Computed values

## MgPb3Se4 (Pm-3m)
revPBE results
remark: doubtful: it includes the strain energy of another functional's geometry
ΔE_mix vs. Fm-3m PbSe and Fm-3m MgSe: 83.49 meV/atom